Calculated properties

## AsSb2Se4 (space group R-3m), fixed AsSb2Te4 cell
LDA results
remark: doubtful: a control may not isolate what it is meant to, or may not be quite as described
DOS near E_F (about ±0.2 eV): 0.343 states/eV per atom

## PtIrLaSi2 (space group P4/nmm)
PBEsol results
DOS near E_F (about ±0.2 eV): 0.361 states/eV per atom
G_VRH: 86.02 GPa
Young's modulus E in the Hill approximation: 221.1 GPa
c11: 289.9 GPa
c12: 112.4 GPa
c13: 121.7 GPa

## Mn5V4 (space group I4/mmm)
PBEsol results
DOS near E_F (about ±0.2 eV): 0.974 states/eV per atom

## Ti2ZrCo3 (space group P4/mmm), on the lattice of Hf2ZrCo3
LDA results
DOS near E_F (about ±0.2 eV): 1.303 states/eV per atom
highest spin magnetic moment among all atomic sites: 0.000 μB

## MnPt5Sb (space group P4/mmm), on the lattice of MnCu5Sb
HSE06 results
DOS near E_F (about ±0.2 eV): 0.242 states/eV per atom
electron spin polarization in an energy window around E_F: 28.82 %
highest spin magnetic moment among all atomic sites: 4.143 μB

## Heusler Co2MnSi (space group Fm-3m)
WC results
DOS near E_F (about ±0.2 eV): 0.301 states/eV per atom
average band velocity magnitude at E_F: 5.147 10⁵ m/s
electron spin polarization in an energy window around E_F: 98.93 %
highest spin magnetic moment among all atomic sites: 2.855 μB
experiment: ordered moment 3.6 μB (L21, for Mn)

## PtSrGe3 (space group I4mm)
LDA results
DOS near E_F (about ±0.2 eV): 0.331 states/eV per atom

## TiSnH6 (space group Fm-3m)
optB86b-vdW results
DOS near E_F (about ±0.2 eV): 0.928 states/eV per atom
electron spin polarization in an energy window around E_F: 83.91 %
highest spin magnetic moment among all atomic sites: 1.264 μB

## rutile iridium oxide, sheared by +6.75% between the [110] and [001] axes
HISS results
DOS near E_F (about ±0.2 eV): 0.249 states/eV per atom
energy relative to the unstrained structure: 16.14 meV per atom
shear stress component: 6.596 GPa

## PdY8 (space group P-62m), under biaxial strain of -2.4% in the (0001) plane
LDA results
DOS near E_F (about ±0.2 eV): 1.251 states/eV per atom

## IrHfSi5 (space group P4/mmm)
MS-PBEl results
DOS near E_F (about ±0.2 eV): 0.550 states/eV per atom

## Mg5Eu (space group Cmmm)
HSE12s results
remark: not the ground state
DOS near E_F (about ±0.2 eV): 0.399 states/eV per atom
electron spin polarization in an energy window around E_F: 0.96 %
highest spin magnetic moment among all atomic sites: 7.076 μB
energy difference ΔE with respect to the P6/mmm phase: 54.25 meV per atom

## VHf2S2Se4 (space group P3m1), fixed Hf2TaS2Se4 cell
rev-vdW-DF2 results
DOS near E_F (about ±0.2 eV): 0.305 states/eV per atom
electron spin polarization in an energy window around E_F: 78.57 %
highest spin magnetic moment among all atomic sites: 1.218 μB

## Sn4Pd3Co (space group P-3m1)
MVS results
DOS near E_F (about ±0.2 eV): 0.500 states/eV per atom

## AuPt4Mn5 (space group P4/mmm)
LDA results
remark: not the ground state
DOS near E_F (about ±0.2 eV): 0.591 states/eV per atom
highest spin magnetic moment among all atomic sites: 3.914 μB

## SnMg2Te3 (space group P-3m1)
LDA results
DOS near E_F (about ±0.2 eV): 0.052 states/eV per atom

## Al5Ir4 (space group P-1), fixed Ag4Al5 cell
HSE12s+SOC results
DOS near E_F (about ±0.2 eV): 0.516 states/eV per atom

## Zn3AgPt4 (space group I4/mmm), fixed Pt4CuZn3 cell
PBEsol results
DOS near E_F (about ±0.2 eV): 0.252 states/eV per atom

## VWS2Se2 (space group P3m1)
LAK results
DOS near E_F (about ±0.2 eV): 0.553 states/eV per atom

## ZrTi2BaO6 (space group P4/mmm)
rMS-RPBEl results
DOS near E_F (about ±0.2 eV): 0.487 states/eV per atom

## PtNO2F6 (space group Cmmm), uniaxially strained by +1.6% along [010], zero transverse strain
r2SCAN+D3(BJ) results
DOS near E_F (about ±0.2 eV): 0.550 states/eV per atom
electron spin polarization in an energy window around E_F: -94.41 %
highest spin magnetic moment among all atomic sites: 0.481 μB
energy relative to the unstrained structure: -0.095 meV per atom
σ (uniaxial, tension positive): 0.831 GPa

## AgKCl3 (space group R-3c), under biaxial strain of -1.6% in the (0001) plane
LDA results
DOS near E_F (about ±0.2 eV): 0.268 states/eV per atom
energy relative to the unstrained structure: 1.917 meV per atom
average of the two in-plane principal stresses (tension taken as positive): -0.813 GPa

## Al2Ir3Ta (space group P4/mmm), under 10 GPa pressure
TASK results
DOS near E_F (about ±0.2 eV): 0.231 states/eV per atom

## Mg4PdCu2 (space group R-3m)
r2SCAN results
DOS near E_F (about ±0.2 eV): 0.346 states/eV per atom
G_VRH: 31.58 GPa
Young's modulus E in the Hill approximation: 81.72 GPa
c11: 111.7 GPa
c12: 55.53 GPa
c13: 40.82 GPa

## NbS2 (niobium disulfide), 2D slab, +2% in-plane uniaxial strain perpendicular to the shortest lattice vector, other dimensions fixed
r2SCAN results
DOS near E_F (about ±0.2 eV): 0.648 states/eV per atom
energy relative to the unstrained structure: 3.225 meV per atom
σ_2D (uniaxial, tensile positive): 1.755 N/m

## CuCo6Ta (space group P4/mmm), uniaxially strained by +3% along [001], zero transverse strain
r2SCAN results
DOS near E_F (about ±0.2 eV): 0.663 states/eV per atom
electron spin polarization in an energy window around E_F: -79.53 %
highest spin magnetic moment among all atomic sites: 1.796 μB

## YMn2Co2 (space group I4/mmm), on the lattice of YTi2Co2
r2SCAN results
DOS near E_F (about ±0.2 eV): 0.994 states/eV per atom
electron spin polarization in an energy window around E_F: -51.34 %
highest spin magnetic moment among all atomic sites: 3.438 μB

## GaCo4Mn3 (space group P4/mmm)
PBEsol results
DOS near E_F (about ±0.2 eV): 0.710 states/eV per atom
electron spin polarization in an energy window around E_F: 86.37 %
highest spin magnetic moment among all atomic sites: 2.724 μB

## W2V3 (space group C2/m)
HSE06 results
DOS near E_F (about ±0.2 eV): 0.692 states/eV per atom

## InMnZr2 (space group P4/mmm), under 7.5 GPa pressure
r2SCAN results
DOS near E_F (about ±0.2 eV): 0.929 states/eV per atom
average band velocity magnitude at E_F: 3.517 10⁵ m/s
electron spin polarization in an energy window around E_F: 0.33 %
highest spin magnetic moment among all atomic sites: 3.736 μB

## La2Ni4ZnGa3 (space group P-4m2)
LDA results
DOS near E_F (about ±0.2 eV): 0.786 states/eV per atom

## Ga2In (space group I4/mmm), uniaxial strain ∥ [100]: +1%
HSEsol results
remark: doubtful: the k-mesh, or the interpolation on it, may be too coarse
DOS near E_F (about ±0.2 eV): 0.305 states/eV per atom
average band velocity magnitude at E_F: 13.42 10⁵ m/s